r²SCAN+U and HSE06 gives Co₂TeO₃F₂ (space group Pnma) an ion-clamped dielectric constant of 3.47, an ε0 − ε∞ of 5.00, an index of refraction (n) of 1.86, an optical anisotropy Δn of 0.106, a normal-incidence reflectance below the band gap of 0.091 and an electronic polarizability of 10.9 Å³ per formula unit.
r2SCAN predicts that Co₂YB₂ (space group I4/mmm) has an Y c-axis RMS displacement at 298 K of 0.065 Å, a u_rms of Y perpendicular to c at 298 K of 0.067 Å, a Co c-axis RMS displacement at 298 K of 0.064 Å, a u_rms of Co perpendicular to c at 298 K of 0.050 Å, a B c-axis RMS displacement at 298 K of 0.085 Å and a u_rms of B perpendicular to c at 298 K of 0.065 Å.
r2SCAN gives La₃Ca₂Sb₃O₁₄ (space group R3̄m) (at 600 K) a lattice component of thermal conductivity (κl) of 1.8 W/(m K), a monoisotopic lattice thermal conductivity of 1.8 W/(m K), a lattice contribution to the thermal conductivity with 100 nm grains of 1.6 W/(m K), a lattice thermal diffusivity αL of 0.65 mm²/s, a volumetric specific heat at constant volume of 2.79 MJ/(m³ K) and a mode-heat-capacity-weighted average anharmonic linewidth as a percentage of frequency of 7.0.
r2SCAN predicts that SnTi₉O₂₀ (space group C2/m) has a formation energy from the elements of -3.2 eV atom⁻¹.